Computed values

r2SCAN predicts that a Te_O center in α-alumina [R-3c] (net spin 1 μB at charge +5 and 0 μB at charge +4, in a metastable form at charge +4) (remark: it has rearranged away from the named sites; an unsure charge correction; such barriers missed their lab check, and real ones can be far lower) has a classical activation energy for hole capture at charge +4, from the CC diagram of 0.00 eV and a Marcus barrier for hole capture in charge state +4 of 0.00 eV. r2SCAN predicts that Fe on Ti's site in rutile TiO2 [P42/mnm] (net spin 3 μB at charge +1 and 4 μB at charge 0) (remark: one charge is never the lowest (negative U); the spin is unsure; depends on the cell's size; such barriers missed their lab check, and real ones can be far lower) has a classical barrier for electron capture at charge state +1 (configuration-coordinate diagram) of 0.21 eV. HISS predicts that a nearest-neighbor C_Si–C_Si pair in β-silicon nitride (net spin 0 μB at charge -2 and 1 μB at charge -3, in a metastable form at charge -2) (remark: it has rearranged away from the named sites; one charge is never the lowest (negative U); the carrier changes its orbital on the way; one vibration describes it poorly; from an extrapolated curve; such barriers missed their lab check, and real ones can be far lower) has a classical barrier for electron capture at charge state -2 (configuration-coordinate diagram) of 0.17 eV. DD-r2SCAN predicts that Re on Zn's site in wurtzite ZnO [P63mc] (net spin 1 μB at charge +4 and 2 μB at charge +3) (remark: an unsure charge correction; the carrier changes its orbital on the way; from an extrapolated curve; such barriers missed their lab check, and real ones can be far lower) has a classical barrier for electron capture at charge state +4 (configuration-coordinate diagram) of 0.85 eV.